Computed values

ωB97M-V/SMD//B3LYP-D4 predicts that Al–P bond cleavage in Al(OH)2(H2O)-PH2 (a cluster model of AlP) by HF in aqueous solution (3 further explicit waters, etchant at 1 mol/L, a path on which the metal first binds the new group) (remark: this method missed its lab check; includes the metal's uptake of water; the metal may hold too few waters) has an electronic energy of the entrance-channel complex relative to the separated-reactant asymptote of -68.0 kJ/mol, an electronic energy of the first transition structure (Al–F formation accompanied by 3 H transfers) measured from the reactants at infinite separation of -39.2 kJ/mol, a ΔEel(INT1, bond intact, new non-aqua ligand on the metal) vs. separated reactants of -105.1 kJ/mol, a ΔE_elec of the H-transfer transition state TS2 vs. separated reactants of -52.9 kJ/mol, an Eel(INT2) − Eel(separated reactants) with the bond intact and a new non-H2O ligand on the metal of -145.6 kJ/mol and an electronic energy change from the isolated reactants to the product complex of -171.8 kJ/mol.
PBEsol on r²SCAN+rVV10 geometries predicts that Ba-doped Sr5Ti4O13 (Ruddlesden-Popper phase, 2 Sr replaced per 2 formula units) (lowest arrangement found, stress-free, space group Cm, the ideal Ruddlesden-Popper cell's axes a ≤ b) (remark: not checked against measurements) has a site-averaged aa component of the Ti Born effective charge tensor of 7.10 e, a mean Ti BEC along b of 7.10 e, a mean Ti Born charge Z* parallel to the c axis of 6.36 e, a site-averaged aa component of the O Born effective charge tensor of -3.16 e, a mean O BEC along b of -3.16 e and a mean O Born charge Z* parallel to the c axis of -2.99 e.
PBEsol at r²SCAN's lattice gives a complex of magnesium substituting for gallium and oxygen substituting for phosphorus in 3C-GaP (charge -2, Cs symmetry, local vibrational mode: the 2nd highest of 4, shared by the defect's O and Mg) a vibrational wavenumber in the harmonic approximation using a cell with 64 sites and a single k point of 488 cm⁻¹.
LDA on r²SCAN+rVV10 geometries predicts that a shorted capacitor of polar (Pca21) Hf0.5Zr0.5O2 (001) between Mo(110) electrodes (8 cation planes thick, ordered alloy, bcc Mo strained to fit the film, abrupt single-domain model, polarization counted from cubic fluorite, with V in place of all the outermost cations and 1/2 O added for each outermost cation at its top interface, at the top electrode) (remark: the same calculation in r2SCAN+rVV10 missed its lab check; sensitive to spin; includes any change in the interface's bonding) has a change in electron Schottky barrier height on polarization reversal (P away from minus toward the electrode) of -0.08 eV.
transition-state theory on HSE06-D3(BJ)//r²SCAN+rVV10 with a ωB97M-V cluster correction predicts that the etch step (*Si)3Si• + C2F6(g) → (*Si)3SiF + CF3(CF2)(g) (the dangling bond taking F from C2F6) on H-terminated Si(111) (one H per surface Si atom) (1.15 nm² cell) (remark: r2SCAN+rVV10 missed its lab check on barriers; semilocal DFT tends to lower or remove radicals' barriers) has a log₁₀ of the barrier-crossing rate (s⁻¹ per free site) from the gas phase at 25 °C and 1 Torr of -19.7, a log₁₀ of the barrier-crossing rate (s⁻¹ per free site) from the gas phase at 250 °C and 1 Torr of -10.2, a log₁₀ of the barrier-crossing rate (s⁻¹ per free site) from the gas phase at 600 °C and 1 Torr of -5.0, a log10(k/s⁻¹) for barrier crossing from the adsorbed state at 25 °C of -10.5 and a log10(k/s⁻¹) for barrier crossing from the adsorbed state at 250 °C of -0.4.
hybrid DFT (HSE06) gives a complex of magnesium substituting for indium and silicon substituting for indium in bixbyite In2O3 [#206] (charge +1, spin 1/2, on the In site with 6 O at a mean 2.18 Å and the In site with 6 O at a mean 2.19 Å, about C1 symmetry, nucleus: In with 6 O at 2.13 to 2.23 Å, 4.76 Å from the atom with the most spin) (remark: a lower, rearranged state exists) a ¹¹⁵In nuclear quadrupole coupling constant of 113 MHz, a quadrupolar asymmetry parameter ηQ of 0.82, a N↑ − N↓ in the atom's Voronoi cell of 0.001 electrons, a s-orbital spin population in the atom's PAW sphere of -0.001 electrons and an integrated d spin density inside the atomic PAW sphere of 0.001 electrons.
r²SCAN ΔSCF on r²SCAN+rVV10 geometries gives a C atom (bonded to 3 H and C; one of 3 alike) of intact adsorbed tBuCOOH on pristine Co(0001) (coverage 1.19 per nm²) (remark: its lab check passed, but had no case like this; the hole is probably overscreened in this small cell; a charge-transfer final state, so the main line may lie higher) a C 1s core-level binding energy relative to EF (calibrated against one experimental peak) of 285.97 eV.
DFT (r2SCAN) predicts that platinum diffusing interstitially in hexagonal NbB2 [#191] (remark: not checked against measurements; the ideal crystal is unstable in this method) has an Em in the (001) plane of 4.57 eV, an Em (3D), upper bound of 4.66 eV, a transition-state solution energy of Pt, highest saddle, vs. elemental bulk Pt of 11.15 eV, a relative energy of the true interstitial configuration, referenced to the most stable configuration with the atom on a host site of 4.47 eV and an activation energy for migration as a true interstitial, with no stop on a host atom's site of 0.10 eV.